aqueous [Ag(NH3)3]⁺, distorted T-shaped, singlet / ωB97M-V/SMD//B3LYP-D4 with no outer waters / partial charge on Ag from IAO population analysis: 0.67 e / IAO group charge q(NH₃), mean per ammine ligand: 0.11 e / max q_IAO(H): 0.333 e
[Ag(NH₃)(H₂O)₃]+ in water, roughly tetrahedral, singlet / ωB97M-V/SMD//B3LYP-D4 with no outer waters / partial charge on Ag from IAO population analysis: 0.72 e / intrinsic atomic orbital charge on the ammonia ligand: 0.15 e / average net charge per water ligand from IAO population analysis: 0.04 e / max q_IAO(H): 0.423 e
[AgCl(OH)]⁻ in aqueous solution, linear, singlet / ωB97M-V/SMD//B3LYP-D4 with no outer waters / partial charge on Ag from IAO population analysis: 0.60 e / IAO partial charge on coordinated Cl: -0.79 e / net charge of the coordinated OH group in the intrinsic atomic orbital basis: -0.82 e / max q_IAO(H): 0.364 e
[Ag(C₅H₇O₂)(H₂O)] in water, linear, singlet, ligand bound by 1 C; ligand, in any protonation state: acetylacetonate / ωB97M-V/SMD//B3LYP-D4 with no outer waters / partial charge on Ag from IAO population analysis: 0.72 e / intrinsic atomic orbital charge on the acetylacetonate ligand: -0.82 e / IAO-derived charge of the aquo ligand: 0.10 e / max q_IAO(H): 0.437 e
aqueous [Ag(OH)2]⁻, linear, singlet / ωB97M-V/SMD//B3LYP-D4 with no outer waters / partial charge on Ag from IAO population analysis: 0.62 e / IAO group charge averaged over the hydroxide ligands: -0.81 e / max q_IAO(H): 0.364 e
[Ag(C₃H₂O₄)(H₂O)₂]⁻ in aqueous solution, roughly seesaw, singlet, ligand bound by 2 carboxyl O; ligand, in any protonation state: malonate / ωB97M-V/SMD//B3LYP-D4 with no outer waters / partial charge on Ag from IAO population analysis: 0.75 e / intrinsic atomic orbital charge on the malonate ligand: -1.79 e / average net charge per water ligand from IAO population analysis: 0.02 e / max q_IAO(H): 0.432 e
aqueous [Ag(CN)4]³⁻, tetrahedral, singlet, ligand bound by 4 C; ligand, in any protonation state: cyanide / ωB97M-V/SMD//B3LYP-D4 with no outer waters / partial charge on Ag from IAO population analysis: 0.63 e / mean q_IAO per CN ligand: -0.91 e